First-principles data

| Formula | Space group | Functional | Result |
|---|---|---|---|
| TlGaSe3 | P21/c | r2SCAN+rVV10 | E_f -0.49 eV atom⁻¹ |
| Li6ZnGe2 | P3m1 | r2SCAN | calculated density 3.19 g/cm^3; E_compound − E_competing phases 34 meV/atom; E_coh 2.42 eV atom⁻¹; DOS(EF) 0.14 per eV per atom |